Simulation summary

At the RPBE level, interstitially dissolved oxygen at the asymmetric 64° boundary between (8 -9 1 12) and (3 2 -5 -18) facing planes in hcp ruthenium (159 sites prescreened with a machine-learned potential, this one at rank 134 from the most stable, 0.8 solute atoms per square nanometre) (remark: not checked against measurements) shows a segregation energy from its most stable site in bulk Ru (negative if bound) of -0.28 eV.